Calculations on Cs3PuO4(OH)2·3H2O (space group C2/c, no. 15) with r²SCAN+U yield a computed band gap of 2.64 eV.
Calculations on K2HgUI6 (space group R3, no. 146) with r²SCAN+U shifted to the HSE06 gap yield a refractive index in the long-wavelength limit of 1.86, a high-frequency dielectric constant ε_∞ of 3.48, an index of refraction n for 589 nm light of 2.09, a Δn (long-wavelength limit) of 0.016, a birefringence at a wavelength of 589 nm of 0.020 and a direct optical absorption onset E_onset at 1 μm⁻¹ of 2.04 eV.
Calculations on PdGeTe4 (space group P2/m, no. 10) with r²SCAN+rVV10 yield an ε_2^inter(3 eV) of 5.4 and an ε_2^inter(5 eV) of 4.7.
With r²SCAN+rVV10, we obtain for C19H14O3 (space group P-1, no. 2) a volume per atom of 9.5 Å³ per atom.
With r²SCAN+rVV10, we obtain for Ba2AlSbTe5 (space group Pnma) a mean net atomic charge of Ba from Bader analysis of 1.44 e, a mean net atomic charge of Al from Bader analysis of 1.98 e, a mean net atomic charge of Sb from Bader analysis of 0.60 e and a mean net atomic charge of Te from Bader analysis of -1.09 e.
Calculations on NiGa (space group C2/m, no. 12) with r²SCAN yield a nearest-neighbour Ni–Ga distance of 2.37 angstrom.
Calculations on La8RuIr5 (space group I-4, no. 82) with r²SCAN yield a partial DOS of La 5d states at E_F per eV and La atom of 0.57, a partial DOS of La 4f states at E_F per eV and La atom of 0.059, a partial DOS of Ru 4d states at E_F per eV and Ru atom of 0.38 and a partial DOS of Ir 5d states at E_F per eV and Ir atom of 0.19.
Calculations on RhPdSi2 (space group Pmc21, no. 26) with r²SCAN yield an ε_2^inter(0.5 eV) of 20, an ε_2^inter(0.75 eV) of 12, an ε_2^inter(1 eV) of 9.0, an ε_2^inter(1.25 eV) of 12, an ε_2^inter(1.5 eV) of 14 and an ε_2^inter(2 eV) of 14.
With r²SCAN, we obtain for CaBi4O9 (space group P2/c) a mean net atomic charge of Ca from Bader analysis of 1.63 e, a mean net atomic charge of Bi from Bader analysis of 2.27 e and a mean net atomic charge of O from Bader analysis of -1.19 e.
With r²SCAN+rVV10, we obtain for PdSiTe4 (space group C2/m, no. 12) a plasma energy of 1.72 eV, an RMS Fermi velocity of 4.30 ×10⁵ m/s, a ρλ of 78.3 ×10⁻¹⁶ Ω m², a minimum plasma frequency of 1.63 eV, a ħω_p (max) of 1.85 eV and a resistivity–mean free path product along the best axis of 70.2 ×10⁻¹⁶ Ω m².
With r²SCAN, we obtain for La2Pd4Ge3Sb (space group P-4m2, no. 115) a CIELAB lightness of 75, a CIE a* of -5, a b* of 10 and a CIELAB chroma of 12.
With r²SCAN + SOC, we obtain for Tl2CrO4 (space group C2/m, no. 12) a spin splitting of the valence band of 0.00 meV, a coefficient α of the SOC-induced valence-band spin splitting of 0.00 eV Å, a SOC-induced conduction-band spin splitting of 0.00 meV and a spin-splitting coefficient α_CB of 0.00 eV Å.